Compound  Space group  Case  Theory  Remark  Isotropic ⁷⁵As hyperfine coupling a [MHz]  Axial ⁷⁵As hyperfine coupling b (A∥ = a + 2b) [MHz]
zinc-blende GaAs  F-43m  interstitial Ir, charge +2, spin 1/2, about Cs symmetry, nucleus: As with 4 Ga at 2.45 to 2.46 Å, 6.16 Å from the atom with the most spin, mean of 2 alike  PBEsol on HSE06 geometries  the isotropic part lacks core polarization; in a test radical the isotropic part was over 25% off the all-electron value  44.6  6.13